Computed values

Within HSE06 hybrid DFT, Ba2OsBiO6 in R-3 (+0.75% uniaxial strain parallel to [1-100]) (remark: not the ground state) is found to have a lowest zone-centre optic mode frequency (negative when imaginary) of 49.67 1/cm.

AgCu2AuSn2 in I4mm was studied in r2SCAN meta-GGA, where its lowest zone-centre optic mode frequency (negative when imaginary) equals 44.85 1/cm.

ordered ZnS0.5Te0.5 in R3m (strained +1.8% in shear between [0001] and [1-100]) was studied in Stillinger-Weber (force field), where its lowest zone-centre optic mode frequency (negative when imaginary) equals 48.17 1/cm.

Within r2SCAN meta-GGA, In4Sb3Bi in P-43m (ε_biax = +1.5% in the (001) plane) is found to have a lowest zone-centre optic mode frequency (negative when imaginary) of 34.14 1/cm.

CdCN2 in R-3m was studied in HSE06 hybrid DFT, where its lowest zone-centre optic mode frequency (negative when imaginary) equals 184.3 1/cm.

Within DFT (PBEsol), In2Ga2AsP2Sb in P2 (+1% biaxial strain in the (100) plane) is found to have a lowest zone-centre optic mode frequency (negative when imaginary) of 52.27 1/cm.

Within PET-OMat-S (machine-learned potential), ordered GaAs0.4Sb0.6 in Imm2 is found to have a lowest zone-centre optic mode frequency (negative when imaginary) of 46.07 1/cm.

Within PET-OMAD-S (machine-learned potential), Pb7CdTe8 in Pmmm is found to have a lowest zone-centre optic mode frequency (negative when imaginary) of -34.63 1/cm.

Within r2SCAN meta-GGA, GaAl5SbAs5 in P3m1 (-4.5% equibiaxial strain in (0001), other strain components zero) is found to have a lowest zone-centre optic mode frequency (negative when imaginary) of 37.49 1/cm.

GaPSe4 in P-42c (P = 1.5 GPa) was studied in PET-OMat-S+D3(BJ) (machine-learned potential), where its lowest zone-centre optic mode frequency (negative when imaginary) equals 58.68 1/cm.

Be2Hg4TeSe5 in Cm (-1.5% biaxial strain in the (001) plane) was studied in r2SCAN meta-GGA, where its lowest zone-centre optic mode frequency (negative when imaginary) equals 24.33 1/cm.

Hf2TiSiC4 in P3m1 was studied in SevenNet-l3i5 (machine-learned potential), where its lowest zone-centre optic mode frequency (negative when imaginary) equals 54.79 1/cm.

Fr2MoOBr5 in I4mm (in the Fr2MoOCl5 lattice) was studied in HISS, where its lowest zone-centre optic mode frequency (negative when imaginary) equals 19.79 1/cm.

BeAg2TiS4 in I-42m (-1% uniaxial strain parallel to [100]) was studied in PET-OMat-S (machine-learned potential), where its lowest zone-centre optic mode frequency (negative when imaginary) equals 50.21 1/cm.

Ni3Sn in I4/mmm (ε_biax = -3% in the (110) plane) was studied in WC, where its lowest zone-centre optic mode frequency (negative when imaginary) equals 150.4 1/cm.

D03-ordered triiron aluminide (ε_biax = +2.4% in the (111) plane) was studied in DFT (PBEsol), where its lowest zone-centre optic mode frequency (negative when imaginary) equals 190.0 1/cm.